crystal, symmetry, system, method, result
Al5NbRu6, "Immm, No. 71", -, DFT (r2SCAN), K_0 229 GPa
CuO7Se2V, "P2_1/c, No. 14", -, HSE06+D3, HSE06 maximum zone-center phonon frequency without the non-analytical term correction 1032 cm-1; relative contribution of the most intense peak to the total infrared intensity at the HSE06 level 20 %; band strength A of the most intense infrared absorption with the HSE06 hybrid functional 1469 km/mol per formula unit; volume-normalized sum of all IR mode intensities calculated with HSE06 50.89 km/mol per Å³; strongest IR-active phonon frequency from the HSE06 hybrid functional 679 cm-1
LiS3SrY, "Cmcm, No. 63", -, DFT (r2SCAN), formation enthalpy -2.22 eV atom⁻¹
O5Sc2Ti, "Cmcm, No. 63", "temperature: 300, mass of: Sc, mass: 175.0", "Boltzmann equation in r²SCAN, with Sc's mass set to 175", "average lattice thermal conductivity at 300 K (BTE, r2SCAN) with the atomic mass of one element changed 8.06 W m-1 K-1; maximum directional κ_L at 300 K from the r2SCAN phonon Boltzmann transport equation with one element's mass modified 9.02 W m-1 K-1; lattice thermal conductivity along the least conductive direction at 300 K (BTE, r2SCAN, one element's atomic mass modified) 6.31 W m-1 K-1; r2SCAN-BTE phonon thermal conductivity anisotropy factor (highest/lowest direction) at 300 K after changing the atomic mass of one element 1.43; isotopically pure average lattice thermal conductivity at 300 K (r2SCAN, BTE, one element's mass changed) 8.07 W m-1 K-1; mean phonon Γ/ω at 300 K (r2SCAN BTE, atomic mass of one species altered) 2.69 %"
AlCuS4Sn, "Imma, No. 74", -, r²SCAN's bands fitted to HSE06's (with spin-orbit coupling), bandgap of the input band structure (HSE06 with SOC) 1.46 eV
CdCuPr, "P-62m, No. 189", -, DFT (r2SCAN), K_0 68 GPa
V4O5(PO4)2, P1, -, r²SCAN+U, modulus of rigidity 74 GPa; tensile modulus 182 GPa
Ag5Au4Mg, "P-1, No. 2", -, DFT (r2SCAN), modulus of rigidity 29 GPa; tensile modulus 80 GPa
BBa3O3P, "P6_3/mmc, No. 194", -, strained cells' stresses (r²SCAN+rVV10), P-wave modulus (AMSET input) 92 GPa
Br6Li3Sc, "C2, No. 5", -, hybrid DFT (HSE06), calculated bandgap energy 4.68 eV
Li4S4Ti, "I-42m, No. 121", -, DD-RSH-CAM, calculated bandgap energy 4.76 eV
Cu2KP2Y, "P-3m1, No. 164", -, DFT-PBEsol, electrical resistivity of a square nanowire 8 nm wide at 300 K 55.7 μΩ cm
Cu2Zn, "P-3m1, No. 164", -, "phonons alone in r²SCAN, at 300 K", "electronic mean free path ℓ at T = 300 K from r²SCAN, with any spin–orbit coupling correction included 24.9 nm; phonon-limited electrical resistivity at 300 K 3.28 μΩ cm"
O16Sr2Zr7, "R-3, No. 148", -, hybrid DFT (HSE06), V/N 12.7 A^3/atom
TlP5, Pmc21, -, "r²SCAN+rVV10, harmonic", "softest optical mode frequency at the Γ point (r2SCAN, negative for an unstable mode) 14 cm-1; frequency of the top phonon branch at Γ at the r2SCAN level, ignoring LO-TO splitting 490 cm-1; lowest r2SCAN vibrational frequency among modes that double the unit cell (negative for an imaginary mode) 12 cm-1; r2SCAN most negative phonon frequency (0 if no imaginary modes) 0 cm-1; maximum phonon wavenumber at the r2SCAN level 490 cm-1; r2SCAN phonon frequency averaged over all modes 247 cm-1"
In2O5Si, "I4_1/amd, No. 141", -, DFT (r2SCAN), V/N 13.1 A^3/atom